Calculated properties

Compound; Symmetry; Case; Method; Surface energy γ [J/m^2]
cubic AlOsMoLi; F-43m; (110) facet, 8.5 Å film; r2SCAN+SOC; 2.41